Simulation summary

We ran r²SCAN on PdPt8 [No. 139] (remark: the magnetic order is undecided) and found that its largest atom-resolved magnetic moment is 0.37 μ_B, its magnetic polarization J is 0.25 T, its spin polarization ratio at the Fermi energy (absolute value) is 27 % and its magnetic energy difference ΔE = E_other − EFM (lowest-energy other order) is 2 meV per magnetic atom. We ran r²SCAN on Ca3NiCu2 [Pnma] and found that its density ρ is 3.62 g/cm³, its formation energy ΔEcp relative to the most competing phases is 24 meV per atom, its cohesive energy is 3.20 eV/atom and its density of states at the Fermi level is 0.54 per eV per atom.